Computed values

Compound & Space group & System & Theory & Result \\
\hline
FeB-type titanium monosilicide & Pnma, #62 & (110) surface, film 9.5 angstroms in thickness & PET-OMAD-S (machine-learned potential) & surface energy σ 2.03 J/m² \\
Ti2TaZn6 & P6/mmm, #191 & - & HSE06 & computed Eg 0.00 eV \\